Q: What does rev-vdW-DF2 give for CuCoZr4 (I422, tetragonal) (with the lattice vectors of Zr4CoAu)?
A: The density of electronic states g(E) within roughly 0.2 eV on either side of the Fermi level is 1.263 states/eV per atom.

Task: estimate the PBE+D3(BJ) result for TaMoN2Br2 (P-6m2) (on the lattice of TaMoN2I2).
Answer: density of electronic states g(E) within roughly 0.2 eV on either side of the Fermi level 0.988 states/eV per atom, electron spin polarization in an energy window around E_F 0.39 % and maximum site-projected spin moment 0.139 μ_B

Q: What does DFT-PBEsol give for AlGeSiO6 (P2, monoclinic) ((001) plane strained biaxially by -0.8%)?
A: The density of electronic states g(E) within roughly 0.2 eV on either side of the Fermi level is 0.752 states/eV per atom.

Task: estimate the PW91 result for alpha-tungsten monoboride ((001) plane strained biaxially by -3%).
Answer: density of electronic states g(E) within roughly 0.2 eV on either side of the Fermi level 0.290 states/eV per atom

Task: estimate the PW91 result for ZrHfCN (P3m1, trigonal).
Answer: density of electronic states g(E) within roughly 0.2 eV on either side of the Fermi level 0.315 states/eV per atom and Fermi velocity averaged over the Fermi surface 5.107 10⁵ m/s

Q: What does DFT-PBEsol give for MgCu2-type Mo2Hf?
A: The density of electronic states g(E) within roughly 0.2 eV on either side of the Fermi level is 0.518 states/eV per atom.

Task: estimate the DFT-PBEsol result for ordered Sn0.1Ge0.9 (Imm2, orthorhombic).
Answer: density of electronic states g(E) within roughly 0.2 eV on either side of the Fermi level 0.032 states/eV per atom

Q: What does DFT-r2SCAN give for VCrTa3C5 (R3m, rhombohedral)?
A: The density of electronic states g(E) within roughly 0.2 eV on either side of the Fermi level is 0.324 states/eV per atom, the electron spin polarization in an energy window around E_F is 1.47 % and the maximum site-projected spin moment is 2.336 μ_B.

Q: What does DFT-PBE give for Al4Rh (R-3m, rhombohedral)?
A: The density of electronic states g(E) within roughly 0.2 eV on either side of the Fermi level is 0.468 states/eV per atom.

Task: estimate the DFT-PBE result for a nanosheet of TiWS2Te2.
Answer: density of electronic states g(E) within roughly 0.2 eV on either side of the Fermi level 0.681 states/eV per atom

Q: What does SCAN give for fluorite-type CoSi2 (Fm-3m)?
A: The density of electronic states g(E) within roughly 0.2 eV on either side of the Fermi level is 0.319 states/eV per atom, the Fermi velocity averaged over the Fermi surface is 7.975 10⁵ m/s, the modulus of rigidity (Hill average) is 63.02 GPa, the Hill Young's modulus E_H is 170.8 GPa, the C11 is 253.9 GPa and the C12 is 167.5 GPa.
Measurements on it find a Young's modulus of 160 GPa, a C11 of 225 GPa (single crystal, 298 K, ultrasonic) and a C12 of 138 GPa (single crystal, 298 K, ultrasonic).

Task: estimate the DFT-PBE result for RuZrSr2O6 (C2/m, monoclinic) (+1% strain applied along the [100] axis).
Answer: density of electronic states g(E) within roughly 0.2 eV on either side of the Fermi level 0.280 states/eV per atom, electron spin polarization in an energy window around E_F -99.36 %, maximum site-projected spin moment 1.095 μ_B, strain energy E_s 0.725 meV/atom and longitudinal stress in uniaxial tension (+) or compression (−) 1.841 GPa

Task: estimate the vdW-DF result for W3ZrC4 (R-3m, rhombohedral) (with the lattice vectors of ZrNb3C4).
Answer: density of electronic states g(E) within roughly 0.2 eV on either side of the Fermi level 0.509 states/eV per atom

Task: estimate the DFT (LDA) result for Ga4N3P (P3m1, trigonal).
Answer: density of electronic states g(E) within roughly 0.2 eV on either side of the Fermi level 0.053 states/eV per atom

Q: What does DFT-PBEsol give for RbScFeN2 (P-4m2) (remark: not the ground state)?
A: The density of electronic states g(E) within roughly 0.2 eV on either side of the Fermi level is 0.665 states/eV per atom, the electron spin polarization in an energy window around E_F is -64.92 % and the maximum site-projected spin moment is 2.130 μ_B.

Q: What does DFT-PBEsol give for WC-type niobium(III) nitride (ε = +3% along [1-100], all other strain components zero)?
A: The density of electronic states g(E) within roughly 0.2 eV on either side of the Fermi level is 0.121 states/eV per atom, the strain energy E_s is 16.84 meV/atom and the longitudinal stress in uniaxial tension (+) or compression (−) is 16.78 GPa.

Task: estimate the DFT (LDA) result for Pd6Ge2Si (P-62m, hexagonal) ((0001) plane strained biaxially by +1.2%).
Answer: density of electronic states g(E) within roughly 0.2 eV on either side of the Fermi level 0.260 states/eV per atom

Task: estimate the PW91 result for Ge4C (Imma, orthorhombic).
Answer: density of electronic states g(E) within roughly 0.2 eV on either side of the Fermi level 0.180 states/eV per atom

Q: What does DFT-PBE give for GaAlNAs (R3m) (+1% uniaxial strain along [0001], other dimensions held)?
A: The density of electronic states g(E) within roughly 0.2 eV on either side of the Fermi level is 0.164 states/eV per atom, the Fermi velocity averaged over the Fermi surface is 4.873 10⁵ m/s, the strain energy E_s is 1.085 meV/atom and the longitudinal stress in uniaxial tension (+) or compression (−) is 2.086 GPa.

Task: estimate the DFT-PBEsol result for Nb2TiHfN4 (P2/m, monoclinic) (+2% strain applied along the [010] axis).
Answer: density of electronic states g(E) within roughly 0.2 eV on either side of the Fermi level 0.399 states/eV per atom, strain energy E_s 4.616 meV/atom and longitudinal stress in uniaxial tension (+) or compression (−) 7.392 GPa

Task: estimate the DFT-PBEsol result for La3PbC (Pm-3m).
Answer: density of electronic states g(E) within roughly 0.2 eV on either side of the Fermi level 0.532 states/eV per atom

Task: estimate the RPBE result for titanium(III) nitride (TiN) (P63/mmc, hexagonal).
Answer: density of electronic states g(E) within roughly 0.2 eV on either side of the Fermi level 0.354 states/eV per atom

Task: estimate the DFT-PBEsol result for ruthenium monoaluminide (RuAl) (P-6m2, hexagonal) (with the lattice vectors of RuIr).
Answer: density of electronic states g(E) within roughly 0.2 eV on either side of the Fermi level 0.810 states/eV per atom

Task: estimate the DFT-PBEsol result for CrCuTe2 (P4/mmm) (remark: doubtful).
Answer: density of electronic states g(E) within roughly 0.2 eV on either side of the Fermi level 0.538 states/eV per atom and Fermi velocity averaged over the Fermi surface 6.299 10⁵ m/s